Compound; Space group; Method; Remark; Formation energy [eV/atom]
Hf3SnO8; Amm2; r2SCAN; doubtful: it includes the strain energy of another functional's geometry; -3.23